First-principles data

When Ag₂CuNi in Cmm2, orthorhombic (superlattice period 2 + 2) is calculated with PET-OMat-S (machine-learned potential), the energy of formation is 0.12 eV per atom.
We ran GGA-PBEsol on NbMo2Al in P4/mmm and found that its energy of formation is -0.06 eV per atom.
When Ga2SeS in P63mc is calculated with optPBE-vdW (remark: doubtful: it includes the strain energy of another functional's geometry), the energy of formation is -0.65 eV per atom.
When LuScMn₂Ru₂Si₂Ge₂ in P2, monoclinic (superlattice period 2 + 2) is calculated with MACE-MPA-0 (machine-learned potential), the energy of formation is -0.63 eV per atom.
We ran LAK on NiRuAl₃ in Cmmm, orthorhombic (superlattice period 1 + 1) (remark: doubtful: it includes the strain energy of another functional's geometry) and found that its energy of formation is -0.61 eV per atom.
We ran r2SCAN+rVV10 on Hf₃Ru₂Ir in P4/mmm, tetragonal (remark: doubtful: it includes the strain energy of another functional's geometry) and found that its energy of formation is -0.92 eV per atom.
When MoAs₂ in P6₃/mmc, hexagonal is calculated with RPA@r2SCAN, the energy of formation is -0.17 eV per atom.
When Sc₂CoNiZn₂ in Pmma, orthorhombic (superlattice period 2 + 2) is calculated with GGA-PBEsol, the energy of formation is -0.38 eV per atom.
We ran HSE06 on BaCaZn₂Bi₂H₂ in Pm, monoclinic (superlattice period 2 + 2) and found that its energy of formation is -0.57 eV per atom.
We ran LDA on BaSrC4 in Cm (1 + 1 superlattice) and found that its energy of formation is 0.17 eV per atom.
When Hf2OsAl3 in P63/mmc is calculated with r2SCAN+SOC, the energy of formation is -0.65 eV per atom.
We ran rev-vdW-DF2 on Ge₂SeTe in Pm, monoclinic and found that its energy of formation is -0.12 eV per atom.
When W₂IrPt in Pmm2, orthorhombic (superlattice period 1 + 1) is calculated with SevenNet-0 (machine-learned potential), the energy of formation is -0.38 eV per atom.
We ran LDA on CaPb₂Te₃ in Immm, orthorhombic (remark: doubtful: it includes the strain energy of another functional's geometry) and found that its energy of formation is -0.78 eV per atom.
We ran r2SCAN+D3(BJ) on TiCl₂I₂ in Cmmm, orthorhombic and found that its energy of formation is -1.43 eV per atom.
When MoWIrCo in P4/mmm, tetragonal (superlattice period 1 + 1) is calculated with PET-OMat-S (machine-learned potential), the energy of formation is -0.12 eV per atom.
When NiAs-type AlP in P63/mmc is calculated with LAK, the energy of formation is -0.35 eV per atom. Measurements on AlP (F-43m) find a formation enthalpy of -39.3 kcal/mol (298 K).
When Lu2SbAs in R-3m is calculated with PET-MAD-S 1.6 (machine-learned potential), the energy of formation is -1.46 eV per atom.
We ran r²SCAN on Ba₂Zn in I4/mmm, tetragonal and found that its energy of formation is -0.15 eV per atom.
When cubic antiperovskite Ca₃GeO in Pm-3m, cubic is calculated with vdW-DF-cx (remark: doubtful: it includes the strain energy of another functional's geometry), the energy of formation is -1.82 eV per atom.
When Ta₂S in P4/nmm, tetragonal is calculated with GAM (remark: doubtful: it includes the strain energy of another functional's geometry), the energy of formation is -0.31 eV per atom.
When AgIn₃As₂Se₂ in P-4m2, tetragonal is calculated with SOGGA, the energy of formation is -0.23 eV per atom.
We ran r²SCAN on Ta₄Pt₄SiGe₃ in Pm, monoclinic and found that its energy of formation is -0.53 eV per atom.
When K₄ZnCdPbSn in Cm, monoclinic is calculated with r²SCAN, the energy of formation is -0.26 eV per atom.
We ran GGA-PBEsol on HfVNi₂Ge₂ in Pmm2, orthorhombic (superlattice period 1 + 1) and found that its energy of formation is -0.47 eV per atom.
When Ir₃PtCo₂ in P3m1, trigonal is calculated with HSE06 (remark: doubtful: it includes the strain energy of another functional's geometry), the energy of formation is -0.04 eV per atom.
We ran GGA-PBEsol on MoAsP in Pca2₁, orthorhombic (superlattice period 2 + 2) and found that its energy of formation is -0.43 eV per atom.
When FrZnAs in P-6m2, hexagonal is calculated with GGA-PBEsol, the energy of formation is -0.36 eV per atom.
When CsAuSe₂ in P4/mbm, tetragonal is calculated with r²SCAN, the energy of formation is -0.73 eV per atom.
We ran r²SCAN on 1T-LiTiS₂ and found that its energy of formation is -1.65 eV per atom.
We ran WC on SrCaCo₄Ga₄ in F222, orthorhombic (superlattice period 1 + 1) (remark: doubtful: it includes the strain energy of another functional's geometry) and found that its energy of formation is -0.24 eV per atom.
When Ca₂CdZnSe₄ in Pmm2, orthorhombic is calculated with r²SCAN, the energy of formation is -1.34 eV per atom.